Task: estimate the HISS result for Cl substituting for Br in a sheet of ZrS2Br2 (3.57% Cl).
Answer: calculated widest gap in the density of states around E_F 2.914 eV and calculated energy separation between the highest filled and lowest empty states 2.914 eV

Task: estimate the rSCAN result for černýite (copper cadmium tin sulphide).
Answer: calculated widest gap in the density of states around E_F 0.454 eV and calculated energy separation between the highest filled and lowest empty states 0.281 eV
Experimentally, it has a band gap of 1.39 eV (tetragonal).